Computed values

Formula	Space group	Case	Method	EA [eV]	expt.
zincblende InN	-	(110) slab, film 3.5 angstroms in thickness	PBE	4.24	InN (P63mc): electron affinity = 5.8 eV
trigonal AgSbSeTe	P3m1	(11-20) slab, film 6.4 angstroms in thickness	HSE06@PBE	4.32	-